{"formula": "CuInSnSe4", "sg": "Imma", "case": "with the lattice vectors of CuInSnS4", "measured": "unstrained CuInSnSe4 (tetragonal): band gap 0.71 eV", "xc": "PBEsol", "remark": "doubtful: the gap is so narrow that the bands may be crossed or inverted", "calculated E_gap [eV]": 0.10}